Calculated properties

Q: What does SG4 give for C15 ZrCr2 in Fd-3m (remark: without LO-TO splitting)?
A: The ω$_{max}$(Γ) is 349 cm-1.